First-principles data

- cubic Li3Bi: PBEsol (remark: without LO-TO splitting) highest Γ-point phonon frequency 323 1/cm